Simulation summary

CoAgAl2 (P4/mmm); DFT-r2SCAN; incompressibility: 135 GPa
orthorhombic BiPdSr (Pnma); r²SCAN+rVV10; stiffness matrix element C44: 34.9 GPa; stiffness matrix element C55: 30.4 GPa; stiffness matrix element C66: 27.7 GPa
tetragonal InPtSi (P4/nmm); DFT-r2SCAN (remark: metallic, and in good metals electrons carry most of the heat); B/G: 3.92; longitudinal sound velocity: 4.22 km/s; shear wave velocity: 1.84 km/s; average sound velocity: 2.08 km/s; Debye temperature (ΘD): 234 K; κL,min: 0.63 W/m-K
trigonal Fe2CuKCl8 (P-3); DFT-HSE06; highest Fe on-site moment magnitude within atom-centered spheres: 3.90 μ_B; highest Cl on-site moment magnitude within atom-centered spheres: 0.15 μ_B
orthorhombic Zn4RhMg (Pmma); DFT-r2SCAN; Rh 4d PDOS per atom integrated over occupied states: 8.9; mean energy of the filled rhodium 4d states measured from the Fermi level: -2.39 eV; Zn 3d PDOS per atom integrated over occupied states: 10; mean energy of the filled zinc 3d states measured from the Fermi level: -7.48 eV
tetragonal Gd2CaS2F4 (I4/mmm); DFT-r2SCAN; electron band mass: 0.62 m₀
tetragonal SnGa3Ag4La2 (P-4m2); DFT-r2SCAN; DOS(EF): 0.51 per eV per atom
tetragonal CmFePO (P4/nmm); DFT-r2SCAN; Cm 6d partial density of states at the Fermi level per eV per Cm atom: 0.008; Cm 5f partial density of states at the Fermi level per eV per Cm atom: 0.005; Fe 3d PDOS at EF (states/eV/Fe atom): 0.10; P 3p PDOS at EF (states/eV/P atom): 0.010; O 2p PDOS at EF (states/eV/O atom): 0.002
triclinic C20H40CoN4O12 (P-1); r²SCAN+rVV10; theoretical energy gap: 1.8 eV
Y2Pd2Ge (C2/c); DFT-r2SCAN; mean net atomic charge of Y from Bader analysis: 1.66 e; mean net atomic charge of Pd from Bader analysis: -1.12 e; mean net atomic charge of Ge from Bader analysis: -1.07 e
orthorhombic Al6GaMg (Amm2); DFT-r2SCAN; mean atoms-in-molecules (AIM) basin volume for Mg: 5.8 Å^3; mean atoms-in-molecules (AIM) basin volume for Ga: 22.0 Å^3; mean atoms-in-molecules (AIM) basin volume for Al: 17.6 Å^3
hexagonal MoTaSi (P-62m); DFT-r2SCAN; D(EF) with spin-orbit interaction: 0.31 per eV per atom
Mg3Zn5 (Cmmm); DFT-r2SCAN; interband part of Im ε(ω) at a photon energy of 3 eV: 4.8; interband part of Im ε(ω) at a photon energy of 5 eV: 1.3
monoclinic YBa2Se3 (C2/m); r²SCAN+rVV10; theoretical energy gap: 0.0 eV
triclinic K2CuCO7P (P-1); DFT-r2SCAN; theoretical Eg (direct): 0.81 eV
monoclinic NpBrCl2 (Cc); r²SCAN+rVV10 shifted to the HSE06 gap; principal refractive index at 589 nm (7° from a): 1.82; refractive index at 589 nm for light polarized along b: 1.85; RI at 589 nm (close to the ab-plane normal): 1.97
tetragonal BaCuCmO2(BO3) (P4bm); DFT-r2SCAN; electron band mass: 1.00 m₀
La4Rh3Ga16 (P4/mmm); DFT-r2SCAN; DOS(EF): 0.18 per eV per atom
orthorhombic Sn3V12Sb (Pmmm); DFT-r2SCAN; theoretical Eg^SOC: 0.00 eV
orthorhombic PtPd4Sc (Cmmm); DFT-r2SCAN; resistivity–mean free path product along the worst axis: 12.2 ×10⁻¹⁶ Ω m²
Ca2CuAu4Ge3 (P-4m2); DFT-r2SCAN; interband part of Im ε(ω) at a photon energy of 3 eV: 9.9; interband part of Im ε(ω) at a photon energy of 5 eV: 6.5
triclinic OsRbH2Cl8 (P-1); r²SCAN+rVV10; maximum integrated spin magnetization within an atomic sphere: 1.60 μ_B
tetragonal Mo8Nb (I4/mmm); DFT-r2SCAN; resistivity–mean free path product along the worst axis: 8.13 ×10⁻¹⁶ Ω m²
trigonal PdBaTeO6 (P312); r²SCAN shifted to the HSE06 gap; photon energy at which the direct absorption coefficient reaches 1 μm⁻¹: 3.41 eV; theoretical offset of the absorption onset above the band gap: 0.09 eV; photon energy at which the direct absorption coefficient reaches 10 μm⁻¹: 3.70 eV; α at 589 nm (direct transitions only): 0.00 per μm; ideal solar cell efficiency for a 0.5 μm thick absorber with direct absorption only: 1.7 %